{"compound": "ZnCoMo", "space_group": "F-43m", "method": "r²SCAN", "net magnetization [μB/atom]": 0.00}
{"compound": "Ni5Ge3", "space_group": "I4/mmm", "method": "r²SCAN", "net magnetization [μB/atom]": 0.00}
{"compound": "Ti5Si4", "space_group": "Pnma", "method": "r²SCAN", "net magnetization [μB/atom]": 0.00}
{"compound": "Ga4HgAs4Se", "space_group": "R3m", "method": "r²SCAN+rVV10", "net magnetization [μB/atom]": 0.00}
{"compound": "W3Mo", "space_group": "Cmcm", "method": "r²SCAN", "net magnetization [μB/atom]": 0.00}
{"compound": "Sc4Na2S5", "space_group": "P-3m1", "method": "r²SCAN+rVV10", "net magnetization [μB/atom]": 0.00}
{"compound": "Ni2SnSb", "space_group": "Pmmn", "method": "r²SCAN+rVV10", "net magnetization [μB/atom]": 0.00}
{"compound": "PtGeTe", "space_group": "P213", "method": "r²SCAN", "net magnetization [μB/atom]": 0.00}
{"compound": "Nb4LaKO12", "space_group": "Pmc21", "method": "r²SCAN", "net magnetization [μB/atom]": 0.00}
{"compound": "BeAg11Mg4", "space_group": "Cmcm", "method": "r²SCAN", "net magnetization [μB/atom]": 0.00}
{"compound": "GaAg2Te3", "space_group": "Imm2", "method": "r²SCAN", "net magnetization [μB/atom]": 0.00}
{"compound": "InPtSc2", "space_group": "Fm-3m", "method": "r²SCAN", "net magnetization [μB/atom]": 0.00}
{"compound": "CaBa2As4", "space_group": "Fdd2", "method": "r²SCAN+rVV10", "net magnetization [μB/atom]": 0.00}
{"compound": "HfRbAsSe", "space_group": "P21/m", "method": "r²SCAN", "net magnetization [μB/atom]": 0.00}
{"compound": "La3Tl2", "space_group": "P4/mbm", "method": "r²SCAN", "remark": "the magnetic order is undecided", "net magnetization [μB/atom]": 0.11}
{"compound": "AlMo2Ti", "space_group": "F-43m", "method": "r²SCAN", "net magnetization [μB/atom]": 0.00}
{"compound": "WBSe2S", "space_group": "R3m", "method": "HSE06+D3", "net magnetization [μB/atom]": 0.00}
{"compound": "KSb", "space_group": "P3221", "method": "HSE06+D3", "net magnetization [μB/atom]": 0.00}
{"compound": "Nb5In2N6", "space_group": "P-6m2", "method": "r²SCAN", "net magnetization [μB/atom]": 0.00}
{"compound": "Nb5Ga3Al18", "space_group": "Cmmm", "method": "r²SCAN", "net magnetization [μB/atom]": 0.00}
{"compound": "RuFe23TeS47", "space_group": "Pm", "method": "r²SCAN", "net magnetization [μB/atom]": 0.00}
{"compound": "ZnLi4TeO6", "space_group": "C2", "method": "HSE", "net magnetization [μB/atom]": 0.00}
{"compound": "TaAgO3", "space_group": "C2/c", "method": "HSE", "net magnetization [μB/atom]": 0.00}
{"compound": "tetragonal Zn2BaAs2", "method": "r²SCAN+rVV10", "net magnetization [μB/atom]": 0.00}
{"compound": "MgRbP", "space_group": "P4/nmm", "method": "HSE", "net magnetization [μB/atom]": 0.00}
{"compound": "Ni5Ta3O12", "space_group": "P1", "method": "r²SCAN", "remark": "the magnetic order is undecided", "net magnetization [μB/atom]": 0.15}
{"compound": "GdMg11Si12O36", "space_group": "Pmm2", "method": "r²SCAN", "net magnetization [μB/atom]": 0.00}
{"compound": "Nb7YNa26O32", "space_group": "P1", "method": "r²SCAN", "net magnetization [μB/atom]": 0.00}
{"compound": "ZrOS", "space_group": "P213", "method": "r²SCAN", "net magnetization [μB/atom]": 0.00}
{"compound": "Ta2Y2O5N2", "space_group": "I4122", "method": "r²SCAN", "net magnetization [μB/atom]": 0.00}
{"compound": "Ge15P8Te3Br", "space_group": "Pm-3n", "method": "r²SCAN+rVV10", "net magnetization [μB/atom]": 0.00}
{"compound": "ordered Ge0.025Si0.975C", "space_group": "P3m1", "method": "r²SCAN", "net magnetization [μB/atom]": 0.00}